Cd₃Zn₂S₂Te₃ (Imm2) by DFT (r2SCAN) → orientationally averaged effective hole mass (harmonic average) 0.290 m_0
TlIH₆ (R3̄m) by WC → cell volume per atom 11.4 Å³ per atom
Y₄CNS₂ (P2/m), +1.6% biaxial strain in the (001) plane by DFT-LDA → DOS near EF (about ±0.2 eV) 0.222 states/eV per atom
V₃NbFe₂ (P4/mmm) by DFT (r2SCAN) (remark: doubtful) → crystallographic density Dx 7.135 g cm⁻³, average nearest-neighbor distance ⟨dNN⟩ 2.596 angstrom, unit-cell parameter a 3.013 angstrom, unit-cell edge length c 9.162 angstrom, V-site bond distance averaged over the first neighbor shell 2.577 angstrom